First-principles data

* LiNbMnAl (F4̄3m, no. 216): r²SCAN G 58 GPa, tensile modulus 144 GPa
* Cu2SiO4 (P42/nnm): r²SCAN+U+rVV10 density ρ 4.75 g/cm³, formation energy with respect to competing phases 102 meV per atom
* Sr3Nb2CS4 (C2/c): r²SCAN largest atom-resolved magnetic moment 0.21 μ_B, saturation magnetisation μ_0M_s 0.00 T, modulus of the electron spin polarization P(EF) 0.00 %, ferromagnetic stabilization energy relative to the lowest competing magnetic order -5 meV per magnetic atom
* CrRuO₅ (P4̄2₁m, no. 113): r²SCAN+rVV10 calculated bandgap energy 0.00 eV
* ZnMo₂O₇ (P1, no. 1): r²SCAN K0 55 GPa
* Ti₃CrCo₄Si₄ (Pmc2₁, no. 26): r²SCAN largest atom-resolved magnetic moment 2.72 μ_B, saturation magnetisation μ_0M_s 0.00 T, modulus of the electron spin polarization P(EF) 0.00 %, ferromagnetic stabilization energy relative to the lowest competing magnetic order -79 meV per magnetic atom
* Li₂MgCdHfO₅ (C2, no. 5): r²SCAN formation energy from the elements -2.58 eV atom⁻¹
* MgIr₂Zn₅ (Amm2, no. 38): HSE calculated bandgap energy 0.00 eV
* FeSc₂TaS₆ (P3m1, no. 156): r²SCAN+rVV10 largest atom-resolved magnetic moment 3.56 μ_B, saturation magnetisation μ_0M_s 0.00 T, modulus of the electron spin polarization P(EF) 0.00 %, ferromagnetic stabilization energy relative to the lowest competing magnetic order -20 meV per magnetic atom
* MgGe₂As₂ (I4₁/amd, no. 141): r²SCAN+rVV10 average volume per atom 24.3 Å³/atom
* CuMn₄GaSe₈ (F4̄3m, no. 216): r²SCAN net spin moment 1.14 μ_B/atom
* Ca₅As₈ (C2/m, no. 12): the RPA on formation and cohesion (on r²SCAN's orbitals) (remark: from grey As) formation energy E_f at the RPA level -0.92 eV atom⁻¹
* Hf₂NbFe (R3̄m, no. 166): r²SCAN largest atom-resolved magnetic moment 2.46 μ_B, ferromagnetic stabilization energy relative to the lowest competing magnetic order -27 meV per magnetic atom
* SrTe (strontium monotelluride) (P6₃/mmc, no. 194): r²SCAN formation energy from the elements -1.98 eV atom⁻¹
* Sc₄Si (P1̄, no. 2): r²SCAN (remark: the magnetic order is undecided) net spin moment 0.00 μ_B/atom
* Rb₄Pd₂O(AsO₄)₂ (P4₂/m, no. 84): vdW-DF-cx density ρ 4.63 g/cm³, formation energy with respect to competing phases 91 meV per atom
* ZnTiN2 (I-42d): r²SCAN G 63 GPa, tensile modulus 169 GPa
* Na₂MgMn₂P₂H₂ (I4/mmm, no. 139), (107) slab: r²SCAN (remark: may be polar) γ_surf 0.74 J/m²
* Ba₂CaIrO₆ (Fm3̄m, no. 225): HSE density ρ 6.88 g/cm³
* TaCoRu₂ (P4/mmm, no. 123): r²SCAN largest atom-resolved magnetic moment 2.22 μ_B, saturation magnetisation μ_0M_s 0.63 T, modulus of the electron spin polarization P(EF) 56 %, ferromagnetic stabilization energy relative to the lowest competing magnetic order 5 meV per magnetic atom
* Sc₅Si₂Bi₂ (Cmce, no. 64): r²SCAN+rVV10 G 45.7 GPa, tensile modulus 114 GPa
* CaMn3Ge (P4/nmm): r²SCAN largest atom-resolved magnetic moment 3.92 μ_B, saturation magnetisation μ_0M_s 0.00 T, modulus of the electron spin polarization P(EF) 95 %
* LiMnCuGa (F4̄3m, no. 216): r²SCAN net spin moment 1.00 μ_B/atom
* Al₂Ge₃N₄ (R3̄m, no. 166): r²SCAN density ρ 4.97 g/cm³, formation energy with respect to competing phases 303 meV per atom, E_coh per atom 4.71 eV atom⁻¹, N(EF) 0.14 per eV per atom